Computed values

formula & symmetry & case & method & remark & result \\
\hline
trigonal Te & - & -2.25% uniaxial strain along [11-20], other dimensions held & GGA-PBEsol & - & energy relative to the unstrained cell 3.006 meV/atom; uniaxial stress, positive in tension -1.377 GPa \\
SD-Li$_{2}$NO$_{2}$P & - & +3% biaxial strain in the (010) plane & r²SCAN & - & energy relative to the unstrained cell 11.20 meV/atom; mean in-plane stress, positive in tension 6.021 GPa \\
Sc2Ni2Sn & P4/mbm & -1.5% uniaxial strain along [001] & PET-OMAD-S (machine-learned potential) & - & energy relative to the unstrained cell 0.848 meV/atom; uniaxial stress, positive in tension -1.115 GPa \\
Cu$_{4}$LaNi & Cmmm & -2% biaxial strain in the (001) plane & CHGNet 0.3.0 (machine-learned potential) & - & energy relative to the unstrained cell 5.476 meV/atom; mean in-plane stress, positive in tension -2.958 GPa \\
AlBNP & P3m1 & +2% biaxial strain in the (0001) plane, other dimensions held & DFT-LDA & - & energy relative to the unstrained cell 12.39 meV/atom; mean in-plane stress, positive in tension 8.504 GPa \\
As$_{2}$In$_{6}$NPSb$_{2}$ & Cm & +3.6% shear strain between [100] and [010] & r²SCAN & - & energy relative to the unstrained cell 3.890 meV/atom; shear stress 1.263 GPa \\
CSi & P6$_{3}$mc & +1% biaxial strain in the (0001) plane, other dimensions held & Tersoff (force field) & - & energy relative to the unstrained cell 3.842 meV/atom; mean in-plane stress, positive in tension 5.820 GPa \\
h-BN & P6$_{3}$/mmc & +1.5% uniaxial strain along [1-100] & DFT-LDA & - & energy relative to the unstrained cell 5.194 meV/atom; uniaxial stress, positive in tension 12.53 GPa \\
AlIn$_{7}$P$_{3}$Sb$_{5}$ & P3m1 & +2.4% biaxial strain in the (0001) plane, other dimensions held & PET-OMAD-S (machine-learned potential) & - & energy relative to the unstrained cell 11.21 meV/atom; mean in-plane stress, positive in tension 2.376 GPa \\
B$_{2}$CrZr$_{2}$ & P4/mbm & +2% biaxial strain in the (001) plane & PET-OMat-S (machine-learned potential) & not the ground state & energy relative to the unstrained cell 10.47 meV/atom; mean in-plane stress, positive in tension 6.152 GPa \\
Ge$_{5}$Si$_{4}$Sn & I-4m2 & -1.5% biaxial strain in the (001) plane & GFN1-xTB (tight binding) & - & energy relative to the unstrained cell 3.632 meV/atom; mean in-plane stress, positive in tension -1.640 GPa \\
HfTa$_{3}$ & Cmmm & -1.5% uniaxial strain along [001] & CHGNet 0.3.0 (machine-learned potential) & - & energy relative to the unstrained cell 1.074 meV/atom; uniaxial stress, positive in tension -1.147 GPa \\